Calculated properties

We ran B2GP-PLYP-D3(BJ)//ωB97X-D3(BJ) on the reaction RuOF4(g) → RuF4(g) + O(g) (remark: not checked against measurements) and found that its bond dissociation energy (BDE) at 0 K is 3.94 eV.